First-principles data

Q: What does DD-PBE0 on r2SCAN+rVV10 geometries give for rutile-type TiO2 with 2 substitutional Y on the Ti sublattice and 1 vacancy on the O sublattice per 8-formula-unit cell (lowest arrangement found, (110) film clamped to the lattice of IrO2, space group Cm) (remark: not checked against measurements; the rutile cell is partly reconstructed; for one orientation of the dopants)?
A: The calculated band gap is 4.37 eV.